Calculated properties

- ordered CuIn$_{1.5}$Ga$_{0.5}$ (space group P$\bar{4}$m2): HSE electronic density of states near the Fermi level (within about 0.4 eV) 0.270 states/eV per atom
- AgMnPd$_{14}$ (space group P4/mmm), neutral Pd-site vacancy (VPd) (site 3 of 5), 32 atoms per supercell, pure elements as reference: PET-OMat-S (machine-learned potential) formation energy E$_{f}$ 1.23 eV